cubic BaSnO3 (Pm-3m); DFT (PBEsol); density: 7.193 g/cm³; mean distance to the nearest neighbour: 2.233 Å; lattice constant a: 4.125 Å; mean distance from Sn to its 6 nearest neighbours: 2.062 Å; vs measured: density 7.23 g/cm³ (cubic perovskite, calculated from measured lattice constant), a = 4.119 Å (cubic perovskite)